Computed values

ωB97M-V/SMD//B3LYP-D4 with no outer waters run on [Ba(H2PO4)(H2O)8]+ in water, tricapped trigonal prismatic, singlet, ligand bound by 1 phosphoryl O, protonated at phosphoryl O ×2; ligand, in any protonation state: phosphate finished: Wiberg bond order from Ba to the ligand's phosphoryl O = 0.05, highest Wiberg bond order from Ba to water = 0.04